Calculated properties

AlAs₆In₅ in P-1, neutral In-on-Al antisite, 48-atom simulation cell | r2SCAN+rVV10 | density of electronic states g(E) within roughly 0.4 eV on either side of the Fermi level: 0.462 states/eV per atom
Co₂Si₃V in R3m | DFT-r2SCAN | density of electronic states g(E) within roughly 0.4 eV on either side of the Fermi level: 0.448 states/eV per atom
B₂GaTa₅ in Fmmm, neutral missing Ga atom, 32-atom simulation cell | DFT-HSE06 | density of electronic states g(E) within roughly 0.4 eV on either side of the Fermi level: 0.420 states/eV per atom
As₃Co₆MgSb in P-6m2, neutral missing Co atom (4-fold site), 33-atom simulation cell | DFT-PBEsol | density of electronic states g(E) within roughly 0.4 eV on either side of the Fermi level: 0.724 states/eV per atom | spin polarisation of the electronic states near the Fermi level: -3.03 % | total spin moment per cell: 1.419 μ_B | maximum spin magnetic moment on a single atom: 0.260 μ_B
SnGe in R3m, Sb substituting for Sn (site 1 of 4), 1 in 16 | DFT-r2SCAN | density of electronic states g(E) within roughly 0.4 eV on either side of the Fermi level: 0.146 states/eV per atom
AlN₂Zr₄ in Cmcm, neutral missing Zr atom (3-fold site), 28-atom simulation cell | DFT-PBEsol (remark: doubtful: it relaxed to a cell whose proportions differ from the given one's by over 8%) | density of electronic states g(E) within roughly 0.4 eV on either side of the Fermi level: 0.419 states/eV per atom
PdTa₅ in Cmmm | DFT (LDA) | density of electronic states g(E) within roughly 0.4 eV on either side of the Fermi level: 0.911 states/eV per atom
Ni₃Zr₂ in Cmce | DFT-PBEsol | density of electronic states g(E) within roughly 0.4 eV on either side of the Fermi level: 1.002 states/eV per atom
CGe₃Si₆ in Imm2, neutral missing Si atom (site 4 of 6), 50-atom simulation cell | DFT-r2SCAN (remark: doubtful: the average over energy may be far from the value at the Fermi level itself, and can even change the other way) | density of electronic states g(E) within roughly 0.4 eV on either side of the Fermi level: 0.060 states/eV per atom
2H-NbS₂, substitutional Se on the S site, 1 in every 16 substituted | HSE06+D3(BJ) (remark: doubtful: the cells may differ in a second way, such as a distortion that only some of them made, so their differences needn't come from the stated change) | density of electronic states g(E) within roughly 0.4 eV on either side of the Fermi level: 0.467 states/eV per atom
spinel Co₂NiS₄, neutral S-on-Ni antisite, 28-atom simulation cell | DFT-r2SCAN | density of electronic states g(E) within roughly 0.4 eV on either side of the Fermi level: 0.545 states/eV per atom
HfMoNi₆ in P-6m2, substitutional Mn on the Ni site (site 1 of 2), 1 in every 18 substituted | MGGAC | density of electronic states g(E) within roughly 0.4 eV on either side of the Fermi level: 0.747 states/eV per atom
Al₂Zr₃ in P4₂/mnm | DFT-r2SCAN | density of electronic states g(E) within roughly 0.4 eV on either side of the Fermi level: 0.949 states/eV per atom
Co₄Ge₆Zr in I-42m | HISS | density of electronic states g(E) within roughly 0.4 eV on either side of the Fermi level: 0.376 states/eV per atom
BFe₆Si₂ in P31m, neutral Si-on-Fe antisite (14-fold site), 27-atom simulation cell | DFT-r2SCAN | density of electronic states g(E) within roughly 0.4 eV on either side of the Fermi level: 0.425 states/eV per atom | spin polarisation of the electronic states near the Fermi level: -58.31 % | total spin moment per cell: 34.98 μ_B | maximum spin magnetic moment on a single atom: 2.436 μ_B
La₃Pt₄Zn₄ in C2/m | DFT-HSE06 | density of electronic states g(E) within roughly 0.4 eV on either side of the Fermi level: 0.431 states/eV per atom